Formula  Symmetry  Case  Functional  Remark  Result
CN3Ti4  Cmmm  -0.8% uniaxial strain along [010]  GGA-PBEsol  -  atomic volume 9 Å³/atom
MnAu2Ga  Pmmm  -  MACE-MPA-0 (machine-learned potential)  doubtful: it relaxed to a cell whose proportions differ from the given one's by over 8%  K_0 97 GPa
PbSSe2Zn2  P3m1  -  r²SCANh  -  calculated electronic band gap 0.2 eV
antiperovskite Co3FeN  -  -  PET-OMat-S (machine-learned potential)  -  K_0 214 GPa
Al2MnNbPt4  P4/mmm  -  GGA-PBEsol  not the ground state; doubtful: the average over energy may be far from the value at the Fermi level itself, and can even change the other way  density of states N(E) averaged over approximately E_F ± 0.4 eV 0.761 states/eV per atom
Nb5Ir  Cmmm  at 4 GPa  rev-vdW-DF2  -  density of states N(E) averaged over approximately E_F ± 0.2 eV 0.593 states/eV per atom
Pd2AlSn  P21/c  -  vdW-DF3-opt1  doubtful: it includes the strain energy of another functional's geometry  ΔH_f -0.7 eV per atom
C10H8Cl2CuI2N2  P-1  -  r²SCAN+D3(BJ)  -  reciprocal of the direction-averaged inverse hole effective mass 1.938 m_e; largest local magnetic moment (spin contribution) 0.595 μB